Relaxed structures from a DFT study of CHCCHCHC adsorbed on Al-terminated Ni2Al3(10-11)

They can include metastable forms and reference structures, such as a clean host or a free molecule. Learned potentials proposed many of the starting structures, and made any amorphous part.

A slab (Al60C5H3Ni30), relaxed in rev-vdW-DF2 with the first 50 atoms held:
98
Lattice="11.7163 0 0 -5.5533 10.3166 0 0 0 25" pbc="T T F"
Al 5.361 1.13 6
Al 1.908 3.193 6
Al -1.546 5.256 6
Al 6.716 7.32 6
Al 3.262 9.383 6
Al 2.685 0.572 6.107
Al 8.154 1.882 6.054
Al -0.769 2.635 6.107
Al 4.7 3.946 6.054
Al 7.493 4.698 6.107
Al 1.246 6.009 6.054
Al 4.039 6.762 6.107
Al -2.208 8.072 6.054
Al 0.585 8.825 6.107
Al 6.055 10.136 6.054
Ni 9.837 0.777 7.418
Ni 6.383 2.841 7.418
Ni 2.929 4.904 7.418
Ni -0.524 6.967 7.418
Ni -3.978 9.031 7.418
Ni 7.162 0.221 7.528
Ni 3.708 2.284 7.528
Ni 0.254 4.348 7.528
Ni -3.2 6.411 7.528
Ni 5.063 8.474 7.528
Al 2.598 0.427 8.839
Al -0.856 2.49 8.839
Al 7.407 4.553 8.839
Al 3.953 6.617 8.839
Al 0.499 8.68 8.839
Al 5.391 1.179 8.892
Al 8.184 1.932 8.946
Al 1.937 3.243 8.892
Al 4.73 3.995 8.946
Al -1.517 5.306 8.892
Al 1.276 6.059 8.946
Al 6.746 7.369 8.892
Al -2.178 8.122 8.946
Al 3.292 9.433 8.892
Al 6.085 10.185 8.946
Ni 7.074 0.074 10.257
Ni 3.62 2.138 10.257
Ni 0.166 4.201 10.257
Ni -3.287 6.264 10.257
Ni 4.975 8.328 10.257
Ni 0.945 1.582 10.366
Ni 9.207 3.645 10.366
Ni 5.753 5.708 10.366
Ni 2.299 7.771 10.366
Ni -1.155 9.835 10.366
Al 8.081 1.815 11.626
Al 4.662 3.843 11.633
Al 1.196 5.909 11.638
Al 2.604 0.429 11.735
Al -0.821 2.546 11.693
Al 7.412 4.581 11.702
Al -2.282 8.007 11.66
Al 0.523 8.713 11.731
Al 3.339 9.512 11.673
Al 6.011 10.039 11.675
Al 5.408 1.195 11.824
Al 1.965 3.268 11.762
Al -1.497 5.364 11.755
Al 3.993 6.661 11.752
Al 6.751 7.392 11.854
Ni 9.901 0.927 13.109
Ni 2.202 7.536 13.14
Ni 0.852 1.411 13.195
Ni 6.465 2.902 13.243
Ni 9.091 3.511 13.171
Ni 5.617 5.503 13.163
Ni -1.23 9.643 13.226
Ni 2.983 4.925 13.259
Ni -0.51 7.049 13.284
Ni -4.038 9.143 13.37
Al 3.191 9.414 14.235
Al 8.108 1.68 14.431
Al 4.58 3.601 14.419
Al 1.101 5.764 14.435
Al -2.427 7.833 14.44
Al 2.773 0.622 14.502
Al -0.777 2.664 14.473
Al 1.88 3.164 14.479
Al 7.48 4.772 14.459
Al -1.57 5.244 14.469
Al 0.645 8.781 14.5
Al 5.525 1.034 14.583
Al 3.947 6.642 14.619
Al 6.614 7.297 14.624
Al 5.806 10.084 14.622
C 7.234 0.04 15.373
C 4.423 9.028 15.799
C 5.071 7.685 15.923
C 2.397 10.266 16.682
H 5.232 7.3 16.946
C 3.615 9.631 16.865
H 7.479 0.387 17.571
H 3.972 9.528 17.901

A slab (Al60C5H3Ni30), relaxed in rev-vdW-DF2 with the first 50 atoms held:
98
Lattice="11.7163 0 0 -5.5533 10.3166 0 0 0 25" pbc="T T F"
Al 5.361 1.13 6
Al 1.908 3.193 6
Al -1.546 5.256 6
Al 6.716 7.32 6
Al 3.262 9.383 6
Al 2.685 0.572 6.107
Al 8.154 1.882 6.054
Al -0.769 2.635 6.107
Al 4.7 3.946 6.054
Al 7.493 4.698 6.107
Al 1.246 6.009 6.054
Al 4.039 6.762 6.107
Al -2.208 8.072 6.054
Al 0.585 8.825 6.107
Al 6.055 10.136 6.054
Ni 9.837 0.777 7.418
Ni 6.383 2.841 7.418
Ni 2.929 4.904 7.418
Ni -0.524 6.967 7.418
Ni -3.978 9.031 7.418
Ni 7.162 0.221 7.528
Ni 3.708 2.284 7.528
Ni 0.254 4.348 7.528
Ni -3.2 6.411 7.528
Ni 5.063 8.474 7.528
Al 2.598 0.427 8.839
Al -0.856 2.49 8.839
Al 7.407 4.553 8.839
Al 3.953 6.617 8.839
Al 0.499 8.68 8.839
Al 5.391 1.179 8.892
Al 8.184 1.932 8.946
Al 1.937 3.243 8.892
Al 4.73 3.995 8.946
Al -1.517 5.306 8.892
Al 1.276 6.059 8.946
Al 6.746 7.369 8.892
Al -2.178 8.122 8.946
Al 3.292 9.433 8.892
Al 6.085 10.185 8.946
Ni 7.074 0.074 10.257
Ni 3.62 2.138 10.257
Ni 0.166 4.201 10.257
Ni -3.287 6.264 10.257
Ni 4.975 8.328 10.257
Ni 0.945 1.582 10.366
Ni 9.207 3.645 10.366
Ni 5.753 5.708 10.366
Ni 2.299 7.771 10.366
Ni -1.155 9.835 10.366
Al 4.669 3.864 11.64
Al 1.208 5.92 11.637
Al -2.263 7.985 11.647
Al 5.989 10.071 11.643
Al 2.604 0.447 11.7
Al 5.404 1.229 11.748
Al 8.089 1.784 11.697
Al -0.848 2.509 11.707
Al -1.475 5.344 11.741
Al 3.98 6.629 11.719
Al 0.53 8.728 11.736
Al 1.967 3.28 11.772
Al 7.436 4.625 11.767
Al 6.757 7.431 11.753
Al 3.322 9.47 11.782
Ni 0.856 1.399 13.201
Ni 6.448 2.926 13.166
Ni 9.084 3.488 13.17
Ni 2.193 7.58 13.167
Ni -1.269 9.634 13.18
Ni 9.872 0.883 13.262
Ni 3.005 4.967 13.276
Ni 5.646 5.521 13.253
Ni -0.48 7.034 13.255
Ni -3.955 9.143 13.251
Al 5.501 1.041 14.421
Al -0.743 2.699 14.445
Al 4.585 3.598 14.414
Al -1.605 5.247 14.423
Al 1.088 5.723 14.41
Al 6.724 7.304 14.437
Al -2.39 7.815 14.434
Al 5.834 9.867 14.416
Al 2.784 0.64 14.455
Al 1.907 3.169 14.477
Al 4.061 6.868 14.476
Al 0.563 8.762 14.511
Al 3.137 9.444 14.484
Al 8.072 1.774 14.662
Al 7.444 4.645 14.731
C 1.48 10.294 15.432
C 7.676 2.573 16.458
C 7.494 3.921 16.573
C 7.029 0.285 16.887
C 7.342 1.522 17.39
H 7.194 4.387 17.528
H 1.162 9.817 17.587
H 7.236 1.718 18.465
